Within r²SCAN, the point defect In_Ag in GaAgTe₂ in I4̄2d (substitution level 1/8) is found to have an energy of substitution of 1.28 eV.
Within GGA-PBEsol, the point defect Pt_Ge in Hf₂Ge in I4/mcm (substitution level 1/8) is found to have an energy of substitution of 0.49 eV.
The point defect Zn_Si in Ir₂Si in Pnma (substitution level 1/8) was studied in r2SCAN+SOC (remark: doubtful: it includes the strain energy of another functional's geometry), where its energy of substitution equals 1.31 eV.
Within SOGGA, the point defect Zr_W (next to 2 Mo, 1 Nb and 5 W) in MoW₄Nb in C2/m (substitution level 1/24) (remark: doubtful: it includes the strain energy of another functional's geometry) is found to have an energy of substitution of 0.36 eV.
Within MACE-MPA-0 (machine-learned potential), the point defect Ge_In in InScYN₃ in Pmmn (substitution level 1/8) is found to have an energy of substitution of 0.81 eV.
Co substituting for Ni (site 1 of 2) in FePdNi6 in P-6m2 (1 in 18) was studied in SevenNet-l3i5 (machine-learned potential), where its energy of substitution equals 0.10 eV.
The point defect Ge_As (next to 3 Al and 1 In) in Al₃In₄As₇ in Imm2 (substitution level 1/14) was studied in GGA-PBEsol, where its energy of substitution equals 1.48 eV.
The point defect Cd_Zn in ZnAu₃ in P6̄m2 (substitution level 1/9) was studied in DFT-LDA (remark: doubtful: it includes the strain energy of another functional's geometry), where its energy of substitution equals 0.32 eV.
Within SCAN+rVV10, the point defect Ta_Ca in triclinic CaGe₂O₅ (substitution level 1/4) (remark: doubtful: it includes the strain energy of another functional's geometry) is found to have an energy of substitution of 5.25 eV.
The point defect Si_Ga in Al₃GaAs₂Sb₂ in P4̄m2 (substitution level 1/4) was studied in HSE, where its energy of substitution equals 1.82 eV.
Zn substituting for Si (next to 1 Ge, 4 Mo, 4 Si and 1 W) in W2MoGe3Si3 in Fmm2 (1 in 12) was studied in GGA-PBEsol (remark: doubtful: it relaxed to a cell whose proportions differ from the given one's by over 8%), where its energy of substitution equals 1.12 eV.
The point defect Cd_Ag in AgZr₄ in I4/mmm (substitution level 1/5) was studied in HSE, where its energy of substitution equals -0.06 eV.
The point defect Ge_Si (site 1 of 2) in PdIrNb₂Si₂ in Pmc2₁ (substitution level 1/8) was studied in HSE, where its energy of substitution equals 0.81 eV.
The point defect Zn_Sb in Rb₃SbF₆ in R3 (substitution level 1/4) was studied in vdW-DF2 (remark: doubtful: it includes the strain energy of another functional's geometry), where its energy of substitution equals 1.08 eV.
Within r²SCAN, the point defect Nb_Mo in RhMoZr₂ in P4/mmm (substitution level 1/8) is found to have an energy of substitution of 0.24 eV.
The point defect Ir_Zn in trirutile Ta₂ZnO₆ (substitution level 1/4) was studied in r2SCAN+rVV10 (remark: doubtful), where its energy of substitution equals 4.18 eV.